Calculated properties

| Compound | Space group | Theory | Result |
|---|---|---|---|
| Ca2Ir3CuSn4 | P-4m2 | r2SCAN meta-GGA | C_abs/V of a small sphere in water (400–700 nm) 27 μm²/μm³; C_abs/V of a small sphere in water (700–1350 nm) 4.8 μm²/μm³ |
| Zr6CuP2 | P-62m | r2SCAN meta-GGA | 450 nm reflectance 50 %; 550 nm reflectance 54 %; 633 nm reflectance 55 %; 650 nm reflectance 55 % |
| Cs3Au2Br | Immm | r2SCAN+SOC | band gap E_g including spin-orbit coupling (r2SCAN) 2.88 eV |
| SnTe2 | P21/m | r2SCAN+rVV10 | interband imaginary permittivity ε″ at 0.5 eV 72; interband imaginary permittivity ε″ at 0.75 eV 43; interband imaginary permittivity ε″ at 1 eV 39; interband imaginary permittivity ε″ at 1.25 eV 41; interband imaginary permittivity ε″ at 1.5 eV 31; interband imaginary permittivity ε″ at 2 eV 17 |